Simulation summary

According to DFT (LDA), Al₃RhN (space group Pm3̄m, #221) has a compression modulus of 187 GPa. According to DFT-PBEsol, CuAuSn₆Bi₂ (space group C2, #5) has a formation energy per atom of -0.03 eV/atom. At the DFT-PBE level, Sn3Zr2TiO9 (space group Amm2) shows a calculated energy band gap of 1.98 eV. According to DFT (r2SCAN), Au₂ZnSnTe₄ (space group I4̄2m, #121) (+3.38% shear strain between [110] and [001]) has a calculated energy band gap of 0.00 eV. According to DFT-PBE, NbVW₂Ge₄Si₄ (space group Pmmm, #47) (+4.5% shear strain between [010] and [100]) has an average distance from each atom to its closest neighbor of 2.646 angstrom, a shortest W–neighbor distance in the first coordination shell of 2.651 angstrom and a d_max from W to its first coordination shell of 2.786 angstrom. According to PBE+D3, CuAu-ordered Ga₂PAs (+1.6% biaxial strain in the (001) plane, other dimensions held) has a hole eff. mass (directional harmonic avg.) of 0.099 m0, an elastic strain energy of 5.632 meV atom⁻¹ and a half-trace of the in-plane stress tensor (compression negative) of 2.467 GPa. At the PET-OMat-S (machine-learned potential) level, IrCu (space group P-6m2) (+2.25% biaxial strain in the (0001) plane, other dimensions held) shows a wavenumber of the lowest-lying optical phonon at the Brillouin zone centre (negative if imaginary) of 91.08 cm^-1. According to DFT (LDA), HfZrMo₂C₄ (space group C2/m, #12) has an average DOS within approximately ±0.2 eV of the Fermi level of 0.329 states/eV per atom.